DFT results

1. Li2AlIrO4 [P2/m], -1% equibiaxial strain in (100): r²SCAN (remark: without LO-TO splitting) highest phonon wavenumber at q = 0 (without LO–TO splitting) 634 cm-1
2. TaHfMoS6 [P3m1], lattice parameters set to TaTiMoS6 values: mBEEF electronic DOS in a window of about ±0.2 eV centered on the Fermi energy 0.314 states/eV per atom
3. TaFeNi2 [I4/mmm]: PET-OMat-S (machine-learned potential) mean atomic volume 12.5 Å³ per atom
4. Sr2CrNbO6 [C2/m], at 6 GPa: PBEsol (remark: not the ground state) mean atomic volume 11.6 Å³ per atom
5. KNa2BiBr6 [R3]: HISS elastic tensor component C33 21.30 GPa, elastic tensor component C44 6.87 GPa, Poisson's ratio (Voigt–Reuss–Hill average) 0.332, aggregate compressional wave velocity VP 2.467 km/s, transverse wave speed cT in a polycrystalline solid 1.237 km/s, ΘD (elastic) 127.2 K
6. SrTe3 [P4/mbm]: PBEsol ΔEf -0.81 eV/atom
7. B19 TiAu [Pmma]: PET-OMat-S (machine-learned potential) frequency of the lowest Γ-point optical mode (negative values denote imaginary frequencies) 68.57 cm-1
8. ordered Hf0.5Zr0.5Se1.5Te0.5 [P3m1]: rVV10 mean atomic volume 27.2 Å³ per atom